BeSiO₃ in Aem2 was studied in r2SCAN, Reuss's bound at 300 K, where its r2SCAN Reuss-averaged bulk modulus at room temperature equals 87 GPa. Within r2SCAN+rVV10, Reuss's bound at 300 K, Ruddlesden-Popper Zn₂K₃F₇ is found to have a r2SCAN Reuss-averaged bulk modulus at room temperature of 60.4 GPa. VCsN₂ in Fd3̄m was studied in r2SCAN+rVV10, Reuss's bound at 300 K, where its r2SCAN Reuss-averaged bulk modulus at room temperature equals 116.6 GPa. ordered Y₃BiSe₂.₅S₃.₅ in Pm was studied in r2SCAN+D4, Reuss's bound at 300 K, where its r2SCAN Reuss-averaged bulk modulus at room temperature equals 36.5 GPa. BaRaPo₂ in R3̄m was studied in r2SCAN, Reuss's bound at 300 K, where its r2SCAN Reuss-averaged bulk modulus at room temperature equals 25.2 GPa. Within r2SCAN, Reuss's bound at 300 K, PdScAs in P6̄2m is found to have a r2SCAN Reuss-averaged bulk modulus at room temperature of 121.7 GPa. ReRuAlO₆ in P4₂nm was studied in r2SCAN, Reuss's bound at 300 K, where its r2SCAN Reuss-averaged bulk modulus at room temperature equals 256 GPa.